When the band of the rock of CH3 bonded to N (mixed with the antisymmetric N-C stretch of CH3 bonded to N; the 3rd highest in wavenumber of 3 such; one mode per cell) at the reacting site after the step Zn-O-H* + Hf(NMe2)4 → Zn-O-Hf(NMe2)3* + HNMe2 (earlier: ZnMe2 binds at O-H and loses Me as CH4, then H2O replaces the grafted group's Me with OH, releasing CH4) on low-cristobalite SiO2(101) (single-silanol coverage: 4.9 nm⁻²) (supercell cross-section 1.6 nm²) is calculated with rev-vdW-DF2 (remark: not checked against measurements; the product may have lower forms), the infrared intensity per cell for polarization perpendicular to the surface is 0.1 km/mol.
We ran r2SCAN+rVV10 on the band of the bend of GeH bonded to Ge and two Si (2 modes per cell) at the reacting site after the step SiH3CH3(g) → SiH2CH3* + H* (at the two atoms of one dimer (bare Ge and bare Ge)) on Si(001)-(2×1) slab with the remaining surface sites passivated by hydrogen (supercell cross-section 2.4 nm²) (remark: not checked against measurements; the product may have lower forms) and found that its infrared intensity per cell for polarization perpendicular to the surface is 0.5 km/mol.
When the band of the rock of NH2 bonded to Si (the highest in wavenumber of 3 such; one mode per cell) at the reacting site before the step N-H* + N-Hf(NH2)3* → (N)2Hf(NH2)2* + NH3 (earlier: HfCl4 binds at N-H and loses Cl as HCl, then NH3 replaces the grafted group's Cl with NH2, releasing HCl (three times)) on β-Si3N4(0001) functionalized with NH2 at 6.0/nm² and NH at 6.0/nm² (supercell cross-section 1.5 nm²) is calculated with rev-vdW-DF2 (remark: not checked against measurements), the infrared intensity per cell for polarization perpendicular to the surface is 6.0 km/mol.